Calculated properties

Crystal & Symmetry & Case & Method & Remark & Binding energy (of the most stable configuration found, positive if they attract) [eV] \\
\hline
Cu & Fm-3m & Ag-C pair (Ag on Cu's site and interstitial C), 108-site supercell & RPBE on rescaled r2SCAN geometries & not checked against measurements & 0.070 \\